MgO, Pd_Mg defect, μ_tot(q = -1) = 1 μB, μ_tot(q = -2) = 0 μB by HISS (remark: such values missed their lab check) => vertical defect-to-conduction-band transition energy, initial charge -2 2.60 eV, vertical optical emission energy, defect to valence band, charge -2 before capture 5.21 eV
amorphous ternary oxide containing indium and zinc in a mole ratio of 1 to 5, O atom (bonded to 4 Zn; 3.19 Å from the defect) at interstitial H (charge +1; as a hydroxyl; nearest metals Zn at 2.3 Å, Zn at 2.4 Å, Zn at 2.8 Å, Zn at 2.8 Å and Zn at 2.8 Å) by LAK on r2SCAN geometries (remark: such values missed their lab check; a learned potential made the glass) => nuclear quadrupole coupling constant C_Q of ¹⁷O 2.06 MHz
AlN (P63mc), N-site S at a c-type TSD, Burgers vector b = [0001], ξ ∥ [0001], most stable core structure found, defect spacing of 10.0 Å along the dislocation line by DFT (r2SCAN) => shortest interatomic distance to S at the core in charge state +1 2.40 Å, net atomic charge of S at the dislocation core from Löwdin population analysis, charge state +1 -0.23 e, distance of the lowest-energy site from the dislocation core centre, charge state +1 1.8 Å, excess Voronoi cell volume in the defect-free core at its preferred segregation site (charge state +1) 24.5 %
a bilayer of GaSe-type GaInS2 (S-In-Ga-S from the bottom) on PtSe2 in AbC CaaC stacking, sites lettered from the bottom, anions in capitals, strained to a common lattice by rev-vdW-DF2 (remark: not checked against measurements; sensitive to the choice of valence shells) => energy relative to AbC AbbA stacking 80.36 meV per unit cell, d_int (distance between the layers' facing atomic planes) 3.655 Å